Computed values

AlAgSiTe4 (I-4, tetragonal)
functional: an optimally tuned hybrid (PBE-based, with a spin-orbit correction)
theoretical smallest vertical gap minus fundamental gap at the optimally tuned hybrid level: 0.54 eV

Al3Cu7Th2 (P2/m, monoclinic)
functional: DFT-r2SCAN
formation energy: -0.36 eV/atom